DFT results

Compound & Symmetry & Functional & Shear modulus [GPa] & Young's modulus [GPa] \\
\hline
triclinic Fe$_{13}$Ge$_2$ & #2 & DFT (r2SCAN) & 76 & 197 \\
triclinic W$_2$CuGdO$_8$ & #2 & r2SCAN+U & 45 & 120 \\
rhombohedral MgFeC$_2$O$_6$ & #148 & r2SCAN+rVV10 & 59 & 152 \\
hexagonal MnNi$_2$Te$_3$ & #194 & DFT (r2SCAN) & 29 & 76 \\
orthorhombic Sc$_4$As$_3$Se & #65 & r2SCAN+rVV10 & 65 & 158 \\
CuInTeS & Cc & r2SCAN+rVV10 & 24 & 64 \\
In2SnS4 & C2/m & DFT (r2SCAN) & 24 & 63 \\
MnSbS3 & C2/m & r2SCAN+rVV10 & 16 & 43 \\